optB88-vdW//rev-vdW-DF2 run on the reaction cyclo[C(CH3)N(CH3)SiHN(CH3)]* → cyclo[C(CH3)N(CH3)SiN(CH3)]* + H* on Ir(111) (remark: the same calculation in rev-vdW-DF2 missed its lab check) finished: forward activation barrier from the adsorbed reactant = 1.16 eV
harmonic transition-state theory on r²SCAN+rVV10//rev-vdW-DF2 run on the reaction MoOBr2* → MoOBr* + Br* on Si-terminated hexagonal MoSi2(10-11) (remark: the same calculation in rev-vdW-DF2 missed its lab check on barriers; the surface itself rearranges) finished: log10 of the backward rate constant in site⁻¹ s⁻¹ at 300 °C and unit coverages = 6.0
r²SCAN+rVV10 run on bare W(110), C atom (in C6H5CoO; bonded to H, 2 C and Co; one of 5 alike) of reacted CoCp(CO)2 (split into C6H5CoO (on W) and CO (on W)), coverage 0.88 per nm² (remark: other products may be lower) finished: bond distance R(C–H) = 1.08 Å, C-C bond distance = 1.42 Å, bond distance R(C–Co) = 2.07 Å, height above the topmost non-hydrogen atom of the adsorbate-free surface = 3.9 Å
ωB97M-V//ωB97X-D3(BJ) run on gaseous VO2Cl, name: chlorodioxovanadium (remark: not checked against measurements; the double hybrid and the other functionals disagree) finished: ionization energy without geometry relaxation = 11.70 eV, adiabatic IP = 11.20 eV
r²SCAN+rVV10 run on isolated Cu adatom on Co(0001) under 1.5% biaxial tensile strain (remark: not checked against measurements) finished: lowest-barrier direction's hop activation energy = 0.070 eV
RPBE on rescaled rev-vdW-DF2 geometries run on W in place of one Al atom 2.3 Å below the Al-terminated θ-CuAl2(001) surface (remark: the same calculation in rev-vdW-DF2 missed its lab check on pure metals) finished: energy to replace one aluminum atom with tungsten using the elemental solids as reservoirs = 1.47 eV, ΔE_seg (this site minus the equivalent site at 4.7 Å depth) = 0.24 eV
PBEsol ΔSCF on r²SCAN geometries run on ordered Hf₀.₅Zr₀.₅O₂ (#7), W(Hf)–V(Hf) complex, polar orthorhombic phase, Hf and Zr in alternate (001) planes, charge -2, atom: W with 7 O at 1.77 to 2.23 Å, part of the defect (remark: such values missed their lab check, which had only other elements) finished: ΔEB(W 4f) relative to W_Hf (q = +2) = -0.65 eV
r²SCAN+rVV10//rev-vdW-DF2 run on Mo(C₆H₆)(CO)₂(ads) on O-precovered Mo(110) with an O areal density of 11.4 × 10^14 cm⁻², A = 1.75 nm² (remark: the same calculation in rev-vdW-DF2 missed its lab check on clean surfaces; the layer rearranges into a higher form than its reference, and a lower one may exist; the layer has a lower arrangement that the search missed) finished: formation energy ΔEf with respect to solid molybdenum and gaseous CH₄, H₂O and H₂ = 8.78 eV, E_ads − E_ads(clean surface), positive if weaker = 1.87 eV
HSE06 hybrid DFT run on diamond cubic Si (Fd-3m), Cu on Si's site (remark: this method missed its lab check) finished: highest thermodynamically stable charge state = 1 e
PW6B95-D3(BJ)//ωB97X-D3(BJ) run on the gas-phase reaction RuO4 + Si(CH3)(OSiH3)3 → RuO3(OSi(OSiH3)3)(CH3), second reactant: a molecular model of a methyl; surface modeled: a low-k organosilicate (remark: not checked against measurements; a species has a lower, rearranged form) finished: reaction enthalpy ΔHr (298 K) = -27.6 kJ mol⁻¹
rev-vdW-DF2//r²SCAN+rVV10 run on amorphous Al2O3 with 7.2 OH per nm², reaction [CH3O3S]* + MoCl5 → Cl* + [CH3O3S]MoCl4 at a full inhibitor layer of methanesulfonic acid (bound by MeSO3H + OH* → CH3SO3* + H2O; 3.6 per nm²), less one molecule per cell,, 1.11 nm² cell (remark: not checked against measurements; in the adsorbed product the ligand only bridges to the surface; one patch of a glass that a learned potential made; the slab has a lower form) finished: ΔEr for forming the adsorbed products from the non-interacting reactants = -0.33 eV
r²SCAN+rVV10 run on polar orthorhombic (Pca21) Hf0.5Zr0.5O2 with Gd on 3.12% of the cation sites and Ta on 3.12% of the cation sites, stress-free, one quasi-random Hf15Zr15GdTaO64 cell finished: mean Z* of Gd = 4.06 e, mean Z* of Hf = 5.26 e, mean Z* of Zr = 5.33 e, mean Z* of Ta = 6.24 e, mean Z* of O = -2.64 e
HSE06 hybrid DFT run on tetragonal perovskite barium titanate, Cr(Ti) (remark: the perfect host is probably unstable at 0 K; a further charge may be stable; this method missed its lab check) finished: highest thermodynamically stable charge state = 2 e, minimum stable charge q_min = -1 e
rev-vdW-DF2 run on amorphous SiO₂ with a surface OH density of 4.1 nm⁻², band of the O-H stretch of hydrogen-bonded OH bonded to Si (the lower in wavenumber of 2 such; one mode per cell) at the reacting site before the step O-H* + SiMe3(NMe2) → O-SiMe2(NMe2)* + CH4, simulation cell of 1.5 nm² (remark: such values missed their lab check in r2SCAN+rVV10; one small patch, and a learned potential made the glass) finished: harmonic frequency ω = 3288 cm⁻¹
LAK on r²SCAN geometries run on amorphous ternary oxide containing gallium and zinc in a mole ratio of 1 to 5, O atom (bonded to 4 Zn at 1.96 to 2.04 Å), quenched, defect-free, sample ID 1 (remark: such values missed their lab check; a learned potential made the glass) finished: ¹⁷O quadrupolar coupling constant C_Q = 1.96 MHz
RPBE//r²SCAN+rVV10 run on initially bare HfO₂(1̄11) (monoclinic phase), 3.1 O/nm² exchanged, 2 Cl in for every O out, reaction O(surface) + Cl2(g) → 2 Cl(surface) + 1/2 O2(g), cell area 1.31 nm² (remark: not checked against measurements) finished: mean differential reaction energy over the range from zero to this coverage = -0.22 eV
r²SCAN+rVV10 on rescaled rev-vdW-DF2 geometries run on Si in place of one Ti atom 1.1 Å below the Si/Ti-terminated Ti5Si3(0001) surface (remark: the same calculation in rev-vdW-DF2 missed its lab check on pure metals; the slab may have a lower magnetic state) finished: energy to replace one titanium atom with silicon using the elemental solids as reservoirs = 1.95 eV, ΔE_seg (this site minus the equivalent site at 3.8 Å depth) = 0.13 eV
ωB97X-D3(BJ) run on gaseous W(CO)2⁺, quartet, cation of: dicarbonyltungsten (remark: a ground state's spin is unsure) finished: energy of zero-point vibrations = 0.434 eV, min. harmonic vib. freq. = 95 cm⁻¹, highest harmonic frequency = 2205 cm⁻¹
r2SCAN meta-GGA run on low-density a-InGaZnO₄ model with ρ = 5.24 g·cm⁻³, O atom (neighbours Ga at 1.80 Å (which has 4 O), Ga at 1.94 Å (5 O), Zn at 1.99 Å (3 O); 3.05 Å from the defect) at interstitial H (charge -1; as H on metal; nearest metals Zn at 1.7 Å, Zn at 1.8 Å, Zn at 3.5 Å, Ga at 3.6 Å and In at 3.7 Å) (remark: such values missed their lab check; a learned potential made the glass; usually not the lowest form at this charge; includes a lasting rearrangement of the glass; the sign means little, as η is near 1) finished: ¹⁷O quadrupolar coupling constant C_Q = 4.74 MHz, η (EFG) = 0.91
HSE06 hybrid DFT run on N_O in amorphous In-Ga-Zn-O (In:Ga:Zn = 2:1:3), in place of an O atom that was bonded to Zn at 1.85 and 2.10 Å and In at 2.15 Å, Fermi level at the bottom of the conduction band, with 1/2 N₂ and 1/2 O₂ as references (remark: a learned potential made the glass; not checked against measurements, and a related check on crystals missed; one site in one model) finished: defect formation energy, q = +1 = 4.86 eV, defect formation energy, q = -1 = 3.85 eV
RPBE run on PdAl (P213), Al on Pd's site paired with one Pd vacancy (remark: the same calculation in r2SCAN missed its lab check on diffusion in compounds) finished: effective formation energy at 300 °C and exact stoichiometry = 2.83 eV
ωB97X-D3(BJ) run on gas-phase reaction Ru(chd)(CO)2 + SiH3OH → RuH(OSiH3)(chd)(CO)2, second reactant: a molecular model of a lone silanol, in its smallest model; surface modeled: silica; chd: 1,3-cyclohexadiene finished: entropy of activation at 298 K with respect to the free reactants (singlet channel, 1 bar standard state) = -180.0 J/(mol K), ΔE_ZPE (singlet TS minus separated reactants) = -5.4 kJ mol⁻¹
r²SCAN+rVV10 run on antipolar orthorhombic (Pbca) HfO₂ doped with 6.25 cat.% Al, charge-compensated by oxygen vacancies on 1.56% of the O sites, epitaxially strained to the (111) plane of the polar phase at -2% biaxial strain, in its own lowest-energy orientation, single Hf₃₀Al₂O₆₃ SQS (remark: not checked against measurements; the polar phase is strongly distorted) finished: total energy difference with respect to the Pca2_1 ferroelectric film = -3.5 meV per formula unit
transition-state theory with Eckart tunneling on PBE0-D3(BJ)//ωB97X-D3(BJ) run on protolytic ligand substitution of TiF₄(g) with (CH₃)₃CNH₂(g) that produces Ti((CH₃)₃CNH)F₃(g) and releases HF(g) (remark: the same calculation in ωB97M-V missed its lab check on rates) finished: log10 of the high-pressure-limit rate constant (cm³ molecule⁻¹ s⁻¹) at 100 °C = -22.7, log10 of the high-pressure-limit rate constant (cm³ molecule⁻¹ s⁻¹) at 200 °C = -21.0, log10 of the high-pressure-limit rate constant (cm³ molecule⁻¹ s⁻¹) at 300 °C = -19.9, log10 of the high-pressure-limit rate constant (cm³ molecule⁻¹ s⁻¹) at 400 °C = -19.0
HSE06 hybrid DFT run on monoclinic gallium oxide, Rh(Ga), lowest formation energy configuration for each q (remark: not checked against measurements) finished: (+2/+1) level relative to the valence band maximum = 0.32 eV, ∂(ε(+2/+1) − E_VBM)/∂P = -5 meV/GPa, ∂(E_CBM − ε(+2/+1))/∂P = 51 meV/GPa
r2SCAN meta-GGA run on 4H-SiC (space group P6₃mc) with 0.781% of the Si atoms replaced by Te (3.8×10²⁰ cm⁻³), ordered neutral h-site dopants, 4 C neighbors, undoped-host lattice (r2SCAN), site sym. 3m, w/o SOC (remark: not checked against measurements; another form is close in energy, and other methods may prefer it; one dopant per cell can't show mixed charge states) finished: number of delocalized host-band carriers per dopant atom = 0.00
rev-vdW-DF2 run on AlCl adsorbed on the Al/Co-terminated CoAl(110) surface finished: d_min(Al–Co), adsorbate Al to surface Co = 2.35 Å, minimum Al(ads)-Al(surf) bond distance = 2.76 Å, d_Al–Cl of the adsorbed species = 2.10 Å
HSE06 hybrid DFT run on In-doped polar orthorhombic ZrO₂ (Pca2₁) with In on 6.25% of cation sites and charge-compensating vacancies on 1.56% of O sites, at zero stress, single quasirandom Zr₃₀In₂O₆₃ supercell without domain walls, tensor axes: 1 long axis, 3 along P (P = 0 in fluorite) (remark: not checked against measurements) finished: stiffness matrix element C11 = 337 GPa, stiffness matrix element C22 = 392 GPa, stiffness matrix element C33 = 394 GPa, stiffness matrix element C23 = 132 GPa, stiffness matrix element C13 = 102 GPa, stiffness matrix element C12 = 133 GPa
ωB97M-V//ωB97X-D3(BJ) run on gas-phase dissociation Ir(thd)(CO)2⁺ → Ir(thd)(CO) + CO⁺, thd: 2,2,6,6-tetramethyl-3,5-heptanedionato (remark: not checked against measurements) finished: dissociation energy at 0 K = 9.24 eV
transition-state theory on PBEsol with r²SCAN+rVV10's prefactor run on W/Cu(111) (single adatom) (remark: the same calculation in r2SCAN+rVV10 missed its lab check on barriers; only a scale, as the barrier is under 3 kT) finished: single-path hopping rate in the most favorable direction at 25 °C = 4.3e+11 s⁻¹, single-path hopping rate in the most favorable direction at 100 °C = 5.2e+11 s⁻¹, single-path hopping rate in the most favorable direction at 250 °C = 6.6e+11 s⁻¹, single-path hopping rate in the most favorable direction at 400 °C = 7.5e+11 s⁻¹
ωB97X-D3(BJ) run on gaseous NF2Cl⁻, doublet, in loosely held pieces, anion of: chlorodifluoroamine finished: harmonic frequency ω_1 (of 6 modes, lowest first) = 73 cm⁻¹, harmonic frequency ω_2 (of 6 modes, lowest first) = 77 cm⁻¹, harmonic frequency ω_3 (of 6 modes, lowest first) = 152 cm⁻¹, harmonic frequency ω_4 (of 6 modes, lowest first) = 582 cm⁻¹, harmonic frequency ω_5 (of 6 modes, lowest first) = 955 cm⁻¹, harmonic frequency ω_6 (of 6 modes, lowest first) = 1088 cm⁻¹
DFT (PBEsol) run on cubic diamond (carbon), interstitial cobalt (Coᵢ) diffusion, path: the lowest for long-range travel, charge +1 (remark: a rival form or path lies close; the same calculation in r2SCAN missed its lab check) finished: lowest principal component of the activation elastic dipole tensor, transition state minus the orientation average of the ground state (positive if the crystal expands) = -16.5 eV, intermediate principal value of the saddle-point elastic dipole tensor relative to the orientation-averaged ground state (positive = expansive) = 11.6 eV, ΔP_max, largest principal elastic dipole of the transition state after subtracting the orientation-averaged ground-state dipole (positive for dilatation of the crystal) = 14.2 eV